Computed values

With strained cells' stresses (r²SCAN), we obtain for Na₃HTe [Pnma] a longitudinal modulus used as AMSET input of 37 GPa. Calculations on half-Heusler LaPdBi (temperature: 300, bands: hse06, carriers: holes, doping: 19) with strained cells' stresses (r²SCAN) yield a longitudinal modulus used as AMSET input of 122 GPa. Calculations on Ge₂Te₃ [P3̄1m] (temperature: 600, bands: hse06, carriers: electrons, doping: 19) with strained cells' stresses (r²SCAN+rVV10) yield a longitudinal modulus used as AMSET input of 30 GPa. With strained cells' stresses (r²SCAN+rVV10), we obtain for lithium gallium silicide (LiGa₆Si) [Cmc2₁] a longitudinal modulus used as AMSET input of 112 GPa.